Calculated properties

CaMgPt₂P₂ (P3̄m1) was studied in DFT-r2SCAN, where its net magnetic moment equals 0.00 μB per atom. Within r2SCANh, LuIn₂₃Al₈P₃₂ (P4̄2m) is found to have a net magnetic moment of 0.00 μB per atom.